Computed values

Within MACE-MPA-0 (machine-learned potential), Sb [Im-3m] (remark: doubtful: it includes the strain energy of another functional's geometry) is found to have an energy relative to the Pm-3m structure of 187.2 meV/atom.
cubic BaTiO3 (Pmmm initial structure) was studied in WC (remark: doubtful: it includes the strain energy of another functional's geometry), where its energy relative to the Pm-3m structure equals 0.04 meV/atom.
Within r²SCAN, tetragonal PbTiO3 [P4mm] is found to have an energy relative to the Pm-3m structure of -21.72 meV/atom.
WO3 [P4/nmm] was studied in PBEsol (remark: doubtful: it includes the strain energy of another functional's geometry), where its energy relative to the Pm-3m structure equals -18.74 meV/atom.